Calculated properties

[ωB97M-V with measured sublimation enthalpies] reaction Ru(dmbd)(CO)3(g) + 10 N2O(g) → Ru(s) + 4 CO2(g) + 5 CO(g) + 5 H2(g) + 10 N2(g), dmbd: 2,3-dimethylbutadiene (remark: this method missed its lab check): reaction enthalpy at 298 K = -26.39 eV